Calculated properties

r2SCAN run on Ta4CN in C2/m finished: volume = 13.6 A^3/atom
r²SCAN+rVV10 run on MnAu2Ag6 in C2/m finished: volume = 16.8 A^3/atom